Simulation summary

- monoclinic Ac2MgTiS6 [C2/m, no. 12]: DFT (r2SCAN) mean Bader charge on magnesium atoms 1.71 e, mean Bader charge on actinium atoms 2.13 e, mean Bader charge on titanium atoms 1.92 e, mean Bader charge on sulfur atoms -1.32 e
- tetragonal Sc4Au2O [I4/mmm, no. 139]: DFT (r2SCAN) absorption cross section per particle volume (C_abs/V) for a small sphere immersed in water, 400 to 700 nm 19 μm²/μm³, absorption cross section per particle volume (C_abs/V) for a small sphere immersed in water, 700 to 1350 nm 6.9 μm²/μm³
- Ca3Ag3AsP2 [P-62m]: DFT (r2SCAN) V/N 20 Å^3/atom
- monoclinic Sc6Bi5Te [C2/m, no. 12]: r2SCAN+rVV10 modulus of rigidity 39.4 GPa, Young modulus 98.7 GPa, Poisson ratio (ν) 0.25, crystal density 7.53 g/cm3, modulus of hydrostatic compression 66.6 GPa, universal elastic anisotropy (AU) 0.96
- tetragonal Sr4PdPt [I41/amd, no. 141]: DFT (r2SCAN) modulus of rigidity 12.8 GPa, Young modulus 34.0 GPa, Poisson ratio (ν) 0.33, crystal density 5.34 g/cm3, modulus of hydrostatic compression 33.3 GPa, universal elastic anisotropy (AU) 5.2
- monoclinic Sr3Zn2Si4 [C2/m, no. 12]: DFT (r2SCAN) ħω_p 2.38 eV, RMS Fermi velocity 4.67 ×10⁵ m/s, ρ0 × λ 45.2 ×10⁻¹⁶ Ω m², ωp,min 1.15 eV, maximum plasma frequency 3.25 eV, figure of merit ρλ along the optimal transport axis 27.5 ×10⁻¹⁶ Ω m²
- trigonal Rb3Sm(BO3)2 [P-3m1, no. 164]: DFT (r2SCAN) (remark: 4f levels left out) energy above hull (E_hull) 0.0 meV atom⁻¹, crystal density 4.38 g/cm3
- Rb2TcH9 [P-62m]: DFT (r2SCAN) ΔHf -0.3 eV atom⁻¹
- monoclinic KNa3Cu2P2 [Pm, no. 6]: DFT (r2SCAN) number of 3p electrons per potassium atom in filled states 6.0, K 3p-band center vs. VBM (occupied states) -14.37 eV, number of 3d electrons per copper atom in filled states 9.8, Cu 3d-band center vs. VBM (occupied states) -2.38 eV, number of 3p electrons per phosphorus atom in filled states 4.6, P 3p-band center vs. VBM (occupied states) -1.94 eV
- hexagonal Zr6BBi2 [P-62m, no. 189]: DFT (r2SCAN) mean Bader charge on zirconium atoms 0.89 e, mean Bader charge on boron atoms -2.02 e, mean Bader charge on bismuth atoms -1.67 e
- Ba4Y2Cu5FeO14 [Cmmm]: r2SCAN+U number of 3d electrons per iron atom in filled states 6.0, occupied Fe 3d band center relative to the Fermi level -3.65 eV, number of 2p electrons per oxygen atom in filled states 5.2, occupied O 2p band center relative to the Fermi level -2.36 eV
- tetragonal U2Rh2Sn [P4/mbm, no. 127]: DFT (r2SCAN) DOS at the Fermi level 1.03 per eV per atom